First-principles data

tetragonal Au2 In1 Rh1 [P4/mmm] | r2SCAN meta-GGA | modulus of rigidity: 54 GPa | E: 144.7 GPa
NiAs-type MnSe [P6₃/mmc] | r2SCAN meta-GGA | modulus of rigidity: 33 GPa | E: 86 GPa
hexagonal Nb3 S4 [P6₃/m] | r2SCAN meta-GGA | modulus of rigidity: 53 GPa | E: 134 GPa
hexagonal Ir1 N3 Sr3 [P6₃/m] | r2SCAN meta-GGA | modulus of rigidity: 40 GPa | E: 101 GPa
monoclinic O5 Ru2 [C2/c] | r2SCAN meta-GGA | modulus of rigidity: 97.2 GPa | E: 245 GPa
Ba2NF [R-3m] | r²SCAN+rVV10 | modulus of rigidity: 27 GPa | E: 69 GPa
orthorhombic Ge1 H1 La1 Ni2 [Cmcm] | r2SCAN meta-GGA | modulus of rigidity: 50 GPa | E: 131 GPa
trigonal Ga3 Mn2 [P3̄m1] | r2SCAN meta-GGA | modulus of rigidity: 51 GPa | E: 125 GPa
CaCd2Sb2 [P-3m1] | r²SCAN+rVV10 | modulus of rigidity: 23 GPa | E: 60 GPa
geikielite (MgTiO3) [R-3] | r2SCAN meta-GGA | modulus of rigidity: 95.1 GPa | E: 242 GPa
tetragonal Ca1 F8 Sc2 [I4̄2m] | r2SCAN meta-GGA | modulus of rigidity: 30 GPa | E: 80 GPa
monoclinic P2 Se6 Sr2 [P2₁/c] | r2SCAN meta-GGA | modulus of rigidity: 15 GPa | E: 38 GPa
α-As₂Te₃ [C2/m] | r²SCAN+rVV10 | modulus of rigidity: 18 GPa | E: 45 GPa
rhombohedral Co1 Ni3 [R3̄m] | r2SCAN meta-GGA | modulus of rigidity: 109 GPa | E: 280 GPa
Fe5Co6Ge [Immm] | r2SCAN meta-GGA | modulus of rigidity: 113 GPa | E: 285 GPa
orthorhombic Ag2 S2 Sn1 Te1 [Cmc2₁] | r²SCAN+rVV10 | modulus of rigidity: 11 GPa | E: 32 GPa
zeta-Mn2N [Pbcn] | r2SCAN meta-GGA | modulus of rigidity: 86 GPa | E: 205 GPa
Nb21S8 [I4/m] | r2SCAN meta-GGA | modulus of rigidity: 82 GPa | E: 216 GPa
chalcopyrite CdGeP₂ [I4̄2d] | r2SCAN meta-GGA | modulus of rigidity: 39 GPa | E: 99 GPa
hexagonal As1 Hf9 W4 [P6₃/mmc] | r2SCAN meta-GGA | modulus of rigidity: 73 GPa | E: 189 GPa
rhombohedral F6 Ga1 Mo1 [R3̄] | r²SCAN+U | modulus of rigidity: 32 GPa | E: 74 GPa
orthorhombic Pt1 Y3 [Pnma], spin polarisation off | r2SCAN meta-GGA | modulus of rigidity: 16.3 GPa | E: 44.7 GPa
Li2NiGe2 [I41/amd] | r2SCAN meta-GGA | modulus of rigidity: 47 GPa | E: 117 GPa
tetragonal Al5 Co1 Mn1 [P4/mmm] | DFT (PBEsol) | modulus of rigidity: 65 GPa | E: 164 GPa
tetragonal B2 Fe5 Ni1 [I4/mcm] | r2SCAN meta-GGA | modulus of rigidity: 112 GPa | E: 281 GPa
alpha-BeO | r2SCAN meta-GGA | modulus of rigidity: 167 GPa | E: 402 GPa; vs experiment: shear modulus = 161.8 GPa (bromellite, ultrasonic), Young's modulus = 300 GPa (ceramic, sintered)
orthorhombic Fe3 Na1 O5 [Pnnm] | r²SCAN+U | modulus of rigidity: 64 GPa | E: 164 GPa
monoclinic F8 K2 Mg3 [C2/m] | r2SCAN meta-GGA | modulus of rigidity: 20 GPa | E: 53 GPa
Sn5W8O22 [P63/m] | r²SCAN+U | modulus of rigidity: 41 GPa | E: 104 GPa
orthorhombic N1 Ni1 Sr1 [Pnma] | r2SCAN meta-GGA | modulus of rigidity: 37 GPa | E: 96 GPa
cubic Cs2 O3 Pb2 [I2₁3] | r²SCAN+rVV10 | modulus of rigidity: 10 GPa | E: 26 GPa
monoclinic Sc4 Se1 Te5 [C2/m] | r2SCAN meta-GGA | modulus of rigidity: 28 GPa | E: 68 GPa